First-principles data

Calculations on N on Si's site next to interstitial O in diamond cubic Si [Fd-3m] (charge +1, Cs symmetry, local vibrational mode: the 2nd highest of 3) with RPBE at r2SCAN's lattice yield a harmonic wavenumber for a supercell of 64 lattice sites with single-k-point sampling of 619 cm^-1.
With r2SCAN+rVV10, we obtain for the band of the antisymmetric deformation of CH3 bonded to O (4 modes per cell) at the reacting site after the step O-H* + SiPh(OMe)3 → O-SiPh(OMe)2* + MeOH on a-SiO2 terminated by OH at an areal density of 4.1 nm⁻² (cell covering 1.5 square nanometres) (remark: such values missed their lab check in r2SCAN+rVV10; one small patch, and a learned potential made the glass; the product may have lower forms) an intensity-weighted mean harmonic frequency of 1491 cm^-1 and a harmonic frequency ω of the deuterated analog (D for H) of 1075 cm^-1.